Task: estimate the PBEsol result for C substituting for N (site 2 of 8) in SnGe2Si3N8 in Pm (6.25% C).
Answer: cell length a 7.949 Å, unit-cell edge length b 3.040 Å, cell length c 8.045 Å, ⟨d⟩ from the doped site to its 3 NNs 1.826 Å and lattice volume change on a per-atom basis 1.487 %

Task: estimate the LDA result for a P substitutional on Se in a sheet of SiSSe (1 in 12).
Answer: cell length a 3.323 Å, out-of-plane distance between the outermost atoms 2.877 Å, ⟨d⟩ from the doped site to its 3 NNs 2.300 Å and relative change in area per atom -1.411 %

Q: What does PBEsol give for an O substitutional on N (site 4 of 6) in Al4GaInN6 in P3m1, #156 (1 in 18)?
A: The cell length a is 3.185 Å, the cell length c is 15.65 Å, the ⟨d⟩ from the doped site to its 4 NNs is 2.015 Å and the lattice volume change on a per-atom basis is 0.505 %.

Q: What does PBE give for a Mg substitutional on Na in ilmenite BiNaO3 (1 in 6)?
A: The cell length a is 5.690 Å, the cell length c is 15.76 Å, the ⟨d⟩ from the doped site to its 6 NNs is 2.207 Å and the lattice volume change on a per-atom basis is -2.584 %.

Experimentally, MoTe2 (P63/mmc) has a density of 7.7 g/cm³.
Task: estimate the rev-vdW-DF2 result for 3R-MoTe2 in R3m.
Answer: cell length a 3.556 Å, cell length c 21.16 Å, density ρ 7.552 g/cm3, nearest-neighbor distance averaged over all atoms 2.739 Å and mean interlayer distance 7.052 Å

Q: What does PBE give for FeZr3Sc3Te2 in Amm2, #38?
A: The cell length a is 3.632 Å, the unit-cell edge length b is 13.43 Å, the cell length c is 7.918 Å, the density ρ is 6.186 g/cm3, the nearest-neighbor distance averaged over all atoms is 2.822 Å and the average bond length from Zr to its 2 closest atoms is 2.718 Å.

Q: What does PBE give for NiPtCo in Imm2, #44?
A: The cell length a is 2.653 Å, the unit-cell edge length b is 3.631 Å, the cell length c is 7.874 Å, the density ρ is 13.69 g/cm3, the nearest-neighbor distance averaged over all atoms is 2.568 Å and the minimum interatomic distance is 2.564 Å.

Q: What does PBEsol give for a N substitutional on O (site 4 of 4) in Ti2PbBaO6 in Pmm2, #25 (8.33% N)?
A: The cell length a is 3.881 Å, the unit-cell edge length b is 7.829 Å, the cell length c is 4.274 Å, the ⟨d⟩ from the doped site to its 2 NNs is 2.012 Å and the lattice volume change on a per-atom basis is 2.768 %.